Simulation summary

HSE predicts that the (Ta_Hf + H_i) complex in monoclinic HfO2 (charge -1, spin 1/2, about C1 symmetry, nucleus: Ta with 1 H at 1.79 Å and 7 O at 2.07 to 2.31 Å, part of the defect and with the most spin) (remark: transition-metal guests' couplings missed their lab check; the orbital term is left out, and may be large; the isotropic part lacks core polarization; in a test radical the isotropic part was over 25% off the all-electron value) has an anisotropic hf constant b(¹⁸¹Ta) (defined by A∥ = a + 2b) of -70.0 MHz.